formula  system  theory  remark  ¹⁷O quadrupole coupling C_Q (eQV_zz/h) [MHz]
a-InGaZnO4 (low density, 5.53 g/cc)  O atom (bonded to 1 In and 2 Ga at 1.87 to 2.11 Å), non-defective cell, melt-quench realization 7  r²SCAN with semicore states  such values missed their lab check; a learned potential made the glass  5.99